- Sc2CoIn (P4/mmm), -1.5% biaxial strain in the (100) plane, other dimensions held: v2-sregTM density of states within about 0.2 eV of the Fermi level 0.442 states/eV per atom, mean Fermi velocity 4.551 10⁵ m/s, spin polarisation near the Fermi level 9.32 %, largest spin moment on one atom 1.257 μB